Computed values

At the r²SCAN+SOC level, Ta5Ru6Pt (space group #71) shows a mean density of states in a window of roughly ±0.4 eV centred on EF of 0.534 states/eV per atom.

At the PBEsol level, Zr6ON3 (space group R3) shows an E_form of -1.79 eV atom⁻¹.

At the OFR2 level, Ta3NbFe12 (space group #229) (remark: doubtful: it includes the strain energy of another functional's geometry) shows a ΔE_mix vs. Pm-3m NbFe3 and Pm-3m TaFe3 of -0.038 meV atom⁻¹.

According to r2SCAN, the (010) face of Ba3LaO4 (space group #31) (slab thickness = 7.6 Å) has a mean density of states in a window of roughly ±0.2 eV centred on EF of 0.278 states/eV per atom.

According to rev-vdW-DF2, a 2D form of SnGeBi4Te8 (space group #8) (1 monolayer) has an E_form of -0.15 eV atom⁻¹.

At the PBEsol+DMFT level, Hf4Ni4Bi3Sb (space group Fmm2) shows a computed band gap of 0.00 eV.

According to PBEsol+DMFT, the (10-11) surface of Fe2CoNi2 (space group R-3m) (4.3 Å film) has a largest long-lived d-shell local moment in the paramagnetic state of 2.624 μB and a max. instantaneous d moment of 2.813 μB.

According to r2SCAN, neutral interstitial Li (Li_i) in MgZn7O8 (space group #121) (32-atom host supercell, chemical potentials taken from the elemental phases) has a formation enthalpy of -0.10 eV.

According to HSE12s, PbHgS2 (space group #156) has a computed band gap of 1.38 eV.

At the r2SCAN level, Sc2Nb2BiAs (space group #63) shows an As–neighbour distance averaged over the 9 closest atoms of 2.874 angstrom.

According to HSE06, MoCu2Ru2Ni3 (space group #25) has an E_form of 0.27 eV atom⁻¹.

According to r2SCAN, a neutral C monovacancy (VC) in Si5CGe4 (space group #82) (40-atom host supercell, chemical potentials taken from the elemental phases) has a formation enthalpy of 2.73 eV.

According to r2SCAN, TaRh2Ni (space group I4/mmm) has a cell length a of 3.905 angstrom and a lattice parameter c of 7.286 angstrom.

According to r²SCAN+D3(BJ), a neutral Ga monovacancy (VGa) (site 3 of 3) in In5Ga3P4As4 (space group #8) (32-atom host supercell, chemical potentials taken from the elemental phases) has a formation enthalpy of 3.96 eV.

At the r2SCAN level, Ti4CSb2P (space group #164) shows a mean density of states in a window of roughly ±0.4 eV centred on EF of 0.595 states/eV per atom.

At the r2SCAN level, a neutral Ni-on-P antisite defect (NiP) (site 2 of 3) in Sr2CuNi3P4 (space group #115) (30-site supercell) shows a mean density of states in a window of roughly ±0.4 eV centred on EF of 0.502 states/eV per atom.

At the PET-OMAD-S (machine-learned potential) level, Pt2ZnGe2 (space group #164) (remark: without LO-TO splitting) shows a maximum zone-center phonon frequency (no LO-TO splitting) of 218 cm-1.

At the r²SCAN+SOC level, ZrNbSi2As2 (space group #99) shows a mean density of states in a window of roughly ±0.4 eV centred on EF of 0.264 states/eV per atom.

According to HISS, the (010) face of Al5NAs4 (space group #8) (slab thickness = 5.8 Å) has a computed smallest direct gap of 1.433 eV.

At the MN15-L level, In incorporated on the Mo sublattice (InMo) in MoP2 (space group #36) (dopant: In, 8.33%) shows a mean density of states in a window of roughly ±0.4 eV centred on EF of 0.215 states/eV per atom.

According to PBEsol, RhCo (space group I41/amd) (remark: without LO-TO splitting) has a maximum zone-center phonon frequency (no LO-TO splitting) of 247 cm-1.

According to LDA, the (11-20) surface of KTiS2 (space group R3m) (7.1 Å film) (remark: doubtful: the gap is so narrow that the bands may be crossed or inverted) has a computed band gap of 0.14 eV.

According to PBEsol, a neutral Ti-on-Sc antisite defect (TiSc) (site 3 of 3) in Sc5Ti3N8 (space group #166) (32-site supercell) has a mean density of states in a window of roughly ±0.4 eV centred on EF of 0.274 states/eV per atom.

At the HSE06 level, CsHF (space group #12) shows a computed largest spacing between adjacent energy levels near the Fermi level of 7.139 eV and a computed HOMO-LUMO gap of 7.139 eV.